DFT results

amorphous SiO2 slab bearing 4.1 OH per square nanometer of surface, band of the bend of OH bonded to Si (the highest in wavenumber of 3 such; one mode per cell) at the reacting site before the step O-H* + (O)2Hf(NEtMe)2* → (O)3Hf(NEtMe)* + HNEtMe (earlier: Hf(NEtMe)4 binds at O-H and loses NEtMe as HNEtMe, then the grafted group loses NEtMe as HNEtMe to another O-H), in-plane cell area of 1.5 nm² by r²SCAN+rVV10 (remark: not checked against measurements; one small patch, and a learned potential made the glass) -> infrared intensity (per cell, field normal to the surface) 32 km/mol
amorphous InGaZnO4 slab bearing 6.9 OH per square nanometer of surface, band of the O-H stretch of weakly hydrogen-bonded OH bonded to Ga (one mode per cell) at the reacting site before the step O-H* + MoO2Cl2 → O-MoO2Cl* + HCl, in-plane cell area of 1.2 nm² by GGA-PBEsol (remark: not checked against measurements; one small patch, and a learned potential made the glass; rough, from few k-points) -> infrared intensity (per cell, summed over both in-plane directions) 430 km/mol
(OH + H)/Si(100)-(2×1) with one pair on every dimer and all pairs oriented alike along the row, band of the bend of OH bonded to Si (mixed with the Si-O stretch of OH bonded to Si; motion of the slab's own bonds; 4 modes per cell), in-plane cell area of 1.2 nm² by GGA-PBEsol (remark: not checked against measurements) -> infrared intensity (per cell, field normal to the surface) 56 km/mol
clean Ge(100)-p(2×2) with buckled dimers, band of the torsion of CH3 bonded to N (mixed with the skeletal bend at Hf bonded to two Ge and three N; 4 modes per cell) at the reacting site after the step Hf(NMe2)4 → Hf(NMe2)3* + NMe2*, in-plane cell area of 1.3 nm² by r²SCAN+rVV10 (remark: not checked against measurements; the product may have lower forms) -> infrared intensity (per cell, field normal to the surface) 4.5 km/mol
(0001) face of beta-Si3N4 carrying 6.0 NH2 sites and 6.0 NH sites per nm², band of the Si-N stretch of NH2 bonded to Hf and Si (the lower in wavenumber of 2 such; one mode per cell) at the reacting site after the step N-H* + HfBr4 → N-HfBr3* + HBr, in-plane cell area of 1.5 nm² by GGA-PBEsol (remark: not checked against measurements; the product may have lower forms; less sure, as it couples to atoms that were held) -> infrared intensity (per cell, field normal to the surface) 4.4 km/mol
hydroxylated m-HfO2(-111) with 2.3 terminal and 2.3 bridging OH groups per nm², band of the bend of OH bonded to two Hf (the higher in wavenumber of 2 such; one mode per cell) at the reacting site before the step O-H* + AlEt3 → O-AlEt2* + C2H6, in-plane cell area of 1.3 nm² by rev-vdW-DF2 (remark: not checked against measurements) -> infrared intensity (per cell, field normal to the surface) 0.2 km/mol